Simulation summary

compound	case	functional	remark	result
surface of dried amorphous SiO2, with exposed Si atoms under strain and 1.4 free OH per square nanometre	C atom (in C2H6N; bonded to 3 H and N; one of 2 alike) of reacted Mo(NMe2)4 (split into C6H18MoN3 (on O) and C2H6N (on Si)), coverage = 0.69/nm2	PBEsol ΔSCF on r²SCAN+rVV10 geometries	its lab check passed, but had no case like this; one small patch, and a learned potential made the glass; the surface is metastable, as it has a lower form; other products may be lower	C 1s core ionization energy (relative to the vacuum level of the surface with no adsorbate, calibrated using one experimental peak) 290.94 eV
adsorbate-free Ru(0001)	C atom (bonded to O and 2 C, and to Ru of the surface; C-O 1.39 Å, C-C 1.47 to 1.52 Å, C-surface Ru 2.19 Å) of intact adsorbed hexafluoroacetylacetone (enol), coverage = 0.99/nm2	PBEsol ΔSCF on r²SCAN+rVV10 geometries	its lab check passed, but had no case like this	C 1s binding energy (referenced to the Fermi level, calibrated to one measured line) 285.38 eV
bare Mo(110)	C atom (in C5O5W; bonded to O and W; one of 2 alike) of the adsorbed product of the step W(CO)6 → W(CO)5* + CO*, coverage 0.89 per nm²	r²SCAN ΔSCF on r²SCAN+rVV10 geometries	its lab check passed, but had no case like this; the product may have lower forms	C 1s binding energy (referenced to the Fermi level, calibrated to one measured line) 285.75 eV
hydroxylated α-Al2O3(0001) surface with 15.3 bridging OH groups per nm²	C atom (in C3H7Cl2Si; bonded to 2 H and 2 C) of the adsorbed product of the step O-H* + Si(nPr)Cl3 → O-Si(nPr)Cl2* + HCl, coverage = 0.73/nm2	HSE06 ΔSCF on r²SCAN+rVV10 geometries	its lab check passed, but had no case like this; the product may have lower forms	C 1s core ionization energy (relative to the vacuum level of the surface with no adsorbate, calibrated using one experimental peak) 288.92 eV
hydroxylated m-HfO2(-111) slab with 2.3 singly coordinated and 2.3 bridge-bonded OH groups per nm² of surface	C atom (in C2H7HfNO; bonded to 3 H and N; one of 2 alike) of the adsorbed product of the step (O)2Hf(NMe2)2* + H2O → (O)2Hf(NMe2)(OH)* + HNMe2 (earlier: Hf(NMe2)4 binds at O-H and loses NMe2 as HNMe2, then the grafted group loses NMe2 as HNMe2 to another O-H), coverage = 0.76/nm2	HSE06 ΔSCF on r²SCAN+rVV10 geometries	its lab check passed, but had no case like this; the product may have lower forms	C 1s core ionization energy (relative to the vacuum level of the surface with no adsorbate, calibrated using one experimental peak) 290.55 eV